With DFT-r2SCAN, we obtain for V6Mo5Si in Immm, #71 an elastic tensor component C11 of 334 GPa, an elastic tensor component C12 of 161 GPa, an elastic tensor component C13 of 195 GPa, an elastic tensor component C22 of 378 GPa, an elastic tensor component C23 of 155 GPa and an elastic tensor component C33 of 336 GPa. Calculations on Ca6N3I2Br in P-3m1, #164 with DFT-r2SCAN yield a principal EFG component V_zz at the I site of 24.9 ×10²¹ V/m², an EFG asymmetry parameter η at the I site of 0.00, an abs(C_Q) for I of 414 MHz, a highest I NQR frequency of 124 MHz, a principal EFG component V_zz at the Br site of 8.17 ×10²¹ V/m² and an EFG asymmetry parameter η at the Br site of 0.00. With DFT-r2SCAN, we obtain for Sc2GaSb in Cmcm, #63 (remark: metallic, and in good metals electrons carry most of the heat) a B/G of 1.62, a speed of longitudinal sound waves of 5.03 km s⁻¹, a transverse speed of sound of 2.93 km s⁻¹, a mean sound speed of 3.25 km s⁻¹, a characteristic Debye temperature Θ of 341 K and a minimum lattice thermal conductivity of 0.75 W m-1 K-1. With DFT-HSE06, we obtain for RhO(PO4) in C2/c, #15 a computed bandgap E_g for a single spin orientation of 3.64 eV. With DFT-r2SCAN, we obtain for NbCuGeSi in P4/nmm (remark: metallic, and in good metals electrons carry most of the heat) a B/G of 1.65, a speed of longitudinal sound waves of 6.34 km s⁻¹, a transverse speed of sound of 3.67 km s⁻¹, a mean sound speed of 4.07 km s⁻¹, a characteristic Debye temperature Θ of 497 K and a minimum lattice thermal conductivity of 1.3 W m-1 K-1. With r2SCAN + spin-orbit coupling, we obtain for C6H12O12·2H2O in P-1, #2 a SOC-induced valence-band spin splitting of 0.00 meV, a VB spin-splitting coefficient α of 0.00 eV Å, a spin-splitting energy ΔE (CB) of 0.00 meV and a CB spin-splitting coefficient α of 0.00 eV Å. Calculations on Rb2Ta3MoO12 in R-3m, #166 with DFT-r2SCAN yield a net magnetization of 0.1 Bohr magnetons per atom. With DFT-r2SCAN, we obtain for Ca3RuGa3 in C2/m, #12 a bulk modulus B of 48 GPa. With DFT-HSE06, we obtain for Rb2Pt3USe6 in Fmmm, #69 a computed band gap E_g of 1.8 eV. With DFT-r2SCAN, we obtain for BaFeSi3 in I4mm, #107 a Ba 5d partial density of states at the Fermi level per eV per Ba atom of 0.28, a Fe 3d partial density of states at the Fermi level per eV per Fe atom of 1.03 and a Si 3p partial density of states at the Fermi level per eV per Si atom of 0.32. With DFT-r2SCAN, we obtain for Li2BaIn2Sn2 in R-3m a principal EFG component V_zz at the Li site of -0.03 ×10²¹ V/m², a principal EFG component V_zz at the Ba site of 2.63 ×10²¹ V/m², an EFG asymmetry parameter η at the Ba site of 0.00, an abs(C_Q) for Ba of 15.0 MHz, a highest Ba NQR frequency of 7.51 MHz and a principal EFG component V_zz at the In site of -0.55 ×10²¹ V/m². Calculations on Na2TlLaI6 in R3, #146 with r2SCAN+rVV10 yield a Tl 6s orbital occupancy per atom of 2.0, a band center ε_6s − E_VBM of occupied Tl states of -3.77 eV, a Tl 6p orbital occupancy per atom of 0.9, a La 5d orbital occupancy per atom of 1.7, a La 4f orbital occupancy per atom of 0.2 and a band center ε_4f − E_VBM of occupied La states of -0.99 eV.